Simulation summary

Q: What does r²SCAN give for monoclinic CaSi$_{2}$O$_{5}$?
A: The B$_{0}$ is 181 GPa.
In the lab, CaSi2O5 (C2/c) shows a bulk modulus of 178.2 GPa (titanite structure, A2/a, isothermal, high-pressure phase, K' fixed at 4, high-pressure X-ray diffraction).

Q: What does r²SCAN give for the (109) surface of TaMo2Si6 (I4/mmm)?
A: The work function Φ is 4.44 eV.